Crystal  Symmetry  Case  Theory  Result
SiS2  P21/c  +1% biaxial strain in the (100) plane  PBE+D3(BJ)  E<sub>strain</sub> 0.877 meV per atom; mean biaxial stress (tension positive) 0.613 GPa
In<sub>2</sub>Al<sub>5</sub>N<sub>7</sub>  I-4m2, no. 119  -  PET-OMat-S (machine-learned potential)  ΔE<sub>f</sub> -0.97 eV atom⁻¹
tetragonal ZrOS  P4/nmm  -1.5% biaxial strain in the (001) plane  GW (G0W0 from PBE)  computed lowest direct band-gap energy E<sub>dir</sub> 1.505 eV
ZnHgS2  P-4m2  -0.75% uniaxial strain along [100]  DFT-PBE  E<sub>strain</sub> 0.163 meV per atom; longitudinal stress in uniaxial tension (+) or compression (−) -0.361 GPa